First-principles data

## amorphous InGaZnO4, O vacancy holding one H (charge 0; as H on metal; the missing O was bonded to 1 Ga and 3 Zn; nearest metals Zn at 1.7 Å, Zn at 1.9 Å, Ga at 2.1 Å, Zn at 2.2 Å and In at 3.4 Å)
DFT-r2SCAN results
remark: not checked against measurements; a learned potential made the glass; it may ionize in a larger cell; this form is never the stable one in HSE06
rms width of the whole ESR spectrum from In, Ga and H hyperfine coupling: 23.2 mT
RMS field spread σ_B of the whole In, Ga and H EPR hyperfine pattern about its center of gravity (largest single-nucleus contribution excluded): 11.4 mT
spin-density participation ratio normalised to a cell of about 170 atoms: 0.064